DFT results

r²SCAN run on HoAlGe [Cmcm] finished: volume per atom = 20 A^3/atom
r²SCAN+rVV10 run on Sc3Bi2Se [C2/m, No. 12] finished: interband imaginary permittivity ε″ at 3 eV = 12, interband imaginary permittivity ε″ at 5 eV = 8.5